compound; space group; case; functional; density of electronic states g(E) within roughly 0.4 eV on either side of the Fermi level [states/eV per atom]
β-Ti3Au; Pm-3n; Ti-site Hf, with 4.17% hafnium; rSCAN; 1.012
ZnSnAsSb; R3m; neutral As antisite on the Sn site, supercell size: 28 atoms; PBEsol; 0.138